First-principles data

PBEsol ΔSCF on r2SCAN+rVV10 geometries run on bare monoclinic HfO2(-111), surface Hf atom (bonded to 6 O, and to N of the adsorbate; 0.8 Å below the adsorbate-free surface's top heavy atom; one of 2 alike) beside intact adsorbed Hf(NMe2)4, coverage 0.76 per nm² (remark: its lab check passed, but had no case like this; its calibration, in a metal, may not carry over; less sure for a transition metal in a compound) finished: core-level Hf 4f7/2 binding energy (from the vacuum level of the adsorbate-free surface, calibrated to one measured line) = 21.01 eV